Simulation summary

Ru2AlSi in P4/mmm
functional: DFT (r2SCAN)
DOS near E_F (about ±0.4 eV): 0.358 states/eV per atom